Computed values

We ran GGA-PBEsol on ordered Ge0.5Sn0.5O2 (Cmmm) (uniaxial strain ∥ [010]: +3%) and found that its lattice parameter a is 6.477 Å, its lattice constant b is 6.759 Å, its cell length c is 3.034 Å, its crystallographic density D_x is 6.384 g cm⁻³, its average distance from each atom to its closest neighbor is 1.937 Å and its d_min(Sn–first shell) is 2.026 Å.
When Au2Th (AlB2 type, P6/mmm) at ambient pressure is measured, a = 4.74, c = 3.402 Å. When Au2Th (P6/mmm) (pressure: 3 GPa) is calculated with GGA-PBEsol, the lattice parameter a is 4.733 Å, the cell length c is 3.305 Å, the crystallographic density D_x is 16.21 g cm⁻³ and the average distance from each atom to its closest neighbor is 2.886 Å.